The band of the umbrella of CH3 bonded to Si (3 modes per cell) at the reacting site after the step O-H* + SiMe3(NMe2) → O-SiMe3* + HNMe2 on OH/H-terminated Si(100)-(2×1) (one of each per dimer, all OH on the same side of the dimer row) (1.2 nm² cell) was studied in GGA-PBEsol (remark: not checked against measurements; the product may have lower forms), where its absolute IR intensity A per cell (E-field perpendicular to the surface) equals 19 km/mol.

Within rev-vdW-DF2, the band of the symmetric C-H stretch of CH3 bonded to Si (2 modes per cell) at the reacting site after the step O-H* + SiMe3(NC4H8) → O-SiMe2(NC4H8)* + CH4 on amorphous SiO2 with 4.1 OH/nm² (1.5 nm² cell) (remark: one small patch, and a learned potential made the glass; the product may have lower forms) is found to have an average length of the bonds undergoing the stretching vibration of 1.102 angstrom.

Within rev-vdW-DF2//r2SCAN+rVV10, NO on anatase TiO2(101) fluorinated to 5.2 nm⁻² terminal F plus 5.2 nm⁻² bridging F (coverage 0.86 per nm², intact) (remark: not checked against measurements; the gap nearly closes, so it's sensitive to the cell and method) is found to have an Ead (negative values indicate attraction to the surface) of -0.47 eV.

Within GGA-PBEsol, the band of the W-Cl stretch of Cl bonded to Rh and W (mixed with the Rh-Cl stretch of Cl bonded to Rh and W; one mode per cell) at the reacting site after the step WCl5 → WCl4* + Cl* on Rh(111) with no preadsorbed species (1.0 nm² cell) (remark: the product may have lower forms) is found to have an average length of the bonds undergoing the stretching vibration of 2.377 angstrom.

polar Pca2₁ Hf0.5Zr0.5O2 containing Pr on 18.8% of cation sites together with compensating O-site vacancies on 4.69% of O sites (stress-free, one quasi-random Hf13Zr13Pr6O61 cell) was studied in r²SCAN (remark: the polar phase is strongly distorted), where its mean static dielectric constant at fixed strain equals 26.0, its ε11^S (static, a = long axis) equals 23.6, its static dielectric constant along b at fixed strain equals 26.5 and its static dielectric constant parallel to the polarization axis c at constant strain equals 27.9.

One impact of a neutral 35 eV Ar atom on bare TiN(100) (incident along the normal, on a line that passes 1.08 Å from N at the top and 1.12 Å from Ti 0.2 Å below the top, slab at 0 K, depths below the host's highest atom, negative above it) was studied in r2SCAN molecular dynamics (remark: one trajectory, not a mean), where its slab kinetic energy at 1 fs equals 0.00 eV, its slab kinetic energy at 6 fs equals 0.00 eV, its slab kinetic energy at 11 fs equals 0.00 eV, its slab kinetic energy at 16 fs equals 0.03 eV, its slab kinetic energy at 21.4 fs equals 0.80 eV and its slab kinetic energy at 26.6 fs equals 5.31 eV.

An In atom (with a share of the trapped electrons; neighbours O at 2.05, 2.14, 2.26 and 2.26 Å; nearest metal In at 3.01 Å; 1.89 Å from the defect) at an O vacancy (charge 0; the missing O was bonded to 3 In; nearest metals In at 1.7 Å, In at 1.9 Å, In at 2.0 Å, In at 3.6 Å and Zn at 3.7 Å) in amorphous In-Ga-Zn oxide (In:Ga:Zn = 3:1:1) was studied in r²SCAN (remark: not checked against measurements; a learned potential made the glass; with the core hole its sign may differ), where its ΔEB(In 1s, initial state) with respect to the pristine-film In average equals 0.53 eV and its initial-state chemical shift of the In 1s XPS binding energy from the same atom's defect-free value equals 0.56 eV.

Within PW6B95-D3(BJ)//ωB97X-D3(BJ), the MoO(CH3)Cl3···Ga(CH3)2Cl product complex formed by gas-phase ligand exchange between MoOCl4 and Ga(CH3)3 (singlet) (remark: not checked against measurements) is found to have a ΔH(298 K) relative to separated reactants of -129.1 kJ mol⁻¹.